Calculated properties

Crystal	Space group	System	Method	Result	experimental value
Cu3PS2Se2	C2, #5	+2.25% shear strain between [100] and [010]	PBEsol	energy relative to the unstrained cell 1.340 meV/atom; shear stress 1.042 GPa	-
L12 Pt3Ga	Pm-3m, #221	-	PBEsol	elastic constant C44 112.4 GPa; Poisson's ratio (Hill average) 0.332; longitudinal speed of sound in a polycrystal 4.505 km/s; transverse speed of sound in a polycrystal 2.261 km/s; elastic Debye temperature 308.1 K	-
LiFeHf2O6 (lithium iron hafnium oxide)	R3, #146	-	PBE	formation energy -2.59 eV/atom	-
příbramite (CuSbSe2)	Pnma, #62	-	B3LYP	calculated band gap 1.61 eV	band gap = 1.09 eV